DFT results

formula & space group & system & theory & QTAIM atomic charge of Al in the ground state [e] & change in Al Bader charge relative to the perfect crystal [e] \\
\hline
α-Al2O3 & R-3c & vacancy of Al, charge -3, atom: Al with 6 O at 1.85 to 1.97 Å, 2.4 Å from the defect & DFT (r2SCAN) & 2.51 & 0.00 \\